First-principles data

Calculations on ordered Ga0.6Al0.4N (Imm2) with rSCAN yield an electron effective mass m* of 0.24 m_e.